Calculated properties

* adsorbed silver cluster of 5 atoms on clean TiN(100), lowest form found, unreacted with the surface: r2SCAN+rVV10 (remark: this method missed its lab check; a larger cell may hold a lower, longer shape) energy per atom to break the cluster up completely into isolated adatoms on the surface 0.61 eV, energy required to detach a single atom from the cluster onto the bare surface as an isolated adatom 0.84 eV, E_f/atom, referenced to the bulk metal 0.99 eV, E_bind per atom, free-atom reference (positive = stable) 2.18 eV, fragmentation energy into adsorbed clusters of 3 and 2 atoms 1.42 eV
* Ru_2 on Si(100)-(2×1) fully terminated by Cl at one Cl per dimer atom, lowest form found, including any reaction with the surface: HSE06+D3(BJ)//r2SCAN+rVV10 (remark: the same calculation in r2SCAN+rVV10 missed its lab check; an atom lies within the surface; may include a change of the surface itself; includes the cost of raising sunken adatoms to the surface; it reacts with the surface, and a lower structure may well be missing; the program warned about an electronic state) energy per atom to break the cluster up completely into isolated adatoms on the surface 0.48 eV
* a 2-atom W cluster on α-cristobalite SiO2(101) with 4.9 NH2 per nm², lowest form found, unreacted with the surface: HSE06+D3(BJ)//r2SCAN+rVV10 (remark: the same calculation in r2SCAN+rVV10 missed its lab check; may include a change of the surface itself; rests on an intact structure that is metastable against reacting with the surface; the surface is metastable, as it has a lower form) energy per atom to break the cluster up completely into isolated adatoms on the surface 1.76 eV, energy required to detach a single atom from the cluster onto the bare surface as an isolated adatom 3.51 eV